rev-vdW-DF2 run on AlH(CH3) adsorbed on Al-terminated RuAl(100) with 14.9 × 10¹⁴ atoms/cm² of predeposited Al, slab cell with a surface area of 1.07 nm² (remark: this method missed its lab check on clean surfaces; the layer is metastable) finished: formation energy referenced to solid aluminum and CH4 gas = 0.21 eV, adsorption energy relative to that on the clean surface (positive = destabilized) = 0.01 eV
r²SCAN+rVV10//rev-vdW-DF2 run on CH3CH2CH2CH/Ir(100) adsorption system (remark: the same calculation in rev-vdW-DF2 missed its lab check) finished: reaction energy of formation from gaseous CH4 and gaseous H2 = 2.02 eV